DFT results

* 2H-molybdenum(IV) sulfide, oxygen dopant on a sulfur site: HSE06 hybrid DFT only stable charge state q 0.00 e
* zinc-blende InAs (F-43m), Sb on As's site: HSE06 hybrid DFT (remark: this method missed its lab check) only stable charge state q 0.00 e
* rhombohedral antimony tritelluride, sulfur dopant on a tellurium site, on the 6c site with 3 Sb neighbours at a mean 3.00 Å: r2SCAN+rVV10 with HSE06 band edges (remark: this method missed its lab check) only stable charge state q 0.00 e
* diamond cubic Si (Fd-3m), Pb on Si's site: HSE06 hybrid DFT only stable charge state q 0.00 e
* ordered Ge0.25Si0.75 (P-4m2), ruthenium dopant on a germanium site, an ordered alloy: r2SCAN with HSE06 band edges (remark: a further charge may be stable; this method missed its lab check) only stable charge state q 0.00 e
* germanium-I, palladium in an interstitial position: HSE06 hybrid DFT (remark: a lower state may be missing; a further charge may be stable; this method missed its lab check) only stable charge state q 0.00 e